Computed values

Compound & Space group & System & Method & Remark & Electron effective mass [m_0] \\
\hline
BiS2Sb3Se2Te2 & Pm, No. 6 & - & r2SCAN+D3(BJ) & - & 0.17 \\
Cd5S4Se & I-4, No. 82 & - & DFT-r2SCAN & - & 0.14 \\
Cd2CsRb3Sn2Te8 & P222, No. 16 & - & DFT (LDA) & - & 0.35 \\
SrCa2O3 & P-3m1 & - & DFT (LDA) & - & 0.54 \\
CdGeK2S3Se & Cm, No. 8 & - & PBEsol+D3(BJ) & doubtful & 0.55 \\
C2CaF6O6S2 & R-3, No. 148 & isolated sheet, 1L & rVV10 & - & 0.67 \\
Ag2AsNaO4 & I-42m, No. 121 & - & DFT-PBEsol & - & 0.24 \\
Sb6S4Te5 & Cm & sheet, 2 layers & r2SCAN+D3(BJ) & - & 0.19 \\
Ca3Mo2O10Pb & Pmm2, No. 25 & - & rev-vdW-DF2 & doubtful & 1.81 \\
Ag2MgS4Ti & I-4, No. 82 & - & BEEF-vdW & doubtful & 1.17 \\
Mo2SSeTe2 & C2/m, No. 12 & - & mBEEF & doubtful & 0.66 \\
Bi4Y3InO12 & P1 & - & DFT-r2SCAN & - & 1.38 \\
MgSe4SiTl2 & I-42m, No. 121 & - & TASK & - & 0.34 \\
F12NiV2 & P-1, No. 2 & isolated sheet, 1L & HISS & doubtful & 8.50 \\
BBaCuSe3 & C2/m, No. 12 & - & rev-vdW-DF2 & - & 0.34 \\
Ag3KSe4Zr & P-43m, No. 215 & - & MS-PBEl & - & 0.29 \\
AgS4ScSn & Imma, No. 74 & - & DFT-r2SCAN & - & 0.20 \\
As2Ba4S & Fd-3m, No. 227 & - & DFT-r2SCAN & - & 0.42 \\
MoS6SnW & Cm, No. 8 & - & HISS+SOC & - & 0.94 \\
As2BaMgSr & Cmc2_1, No. 36 & - & HISS+SOC & - & 0.35 \\
PtS5SeSnZr & Cm, No. 8 & - & rev-vdW-DF2 & - & 0.81 \\
Mg2Cd2SeTe3 & Amm2 & - & DFT (LDA) & - & 0.12 \\
HgSiTe4Tl2 & I-42m, No. 121 & - & TASK & - & 0.19 \\
Cd2HgS2Te & I-4m2, No. 119 & - & DFT-HSE06 & - & 0.10 \\
P2PdS6 & C2, No. 5 & isolated sheet, 2 monolayers & rVV10 & doubtful & 0.62 \\
As2STe2 & C2/m, No. 12 & - & rev-vdW-DF2 & doubtful: the gap is so narrow that the bands may be inverted & 0.18 \\
Bi4Sb2S2Te7 & P1 & - & TASK & - & 0.20 \\
Cl6Mg2Mn & C2/m, No. 12 & isolated sheet, 1L & rVV10 & - & 1.77 \\
magnesium iodide & P3m1, No. 156 & isolated sheet, 2 monolayers & HSE06+D3 & - & 0.38 \\
KSnH & Ama2 & - & SCAN & - & 0.46 \\
magnesium molybdate & P4/nbm, No. 125 & - & WC & - & 1.28 \\
Ga2PoSe4 & I4/m, No. 87 & - & DFT-PBEsol & - & 0.21 \\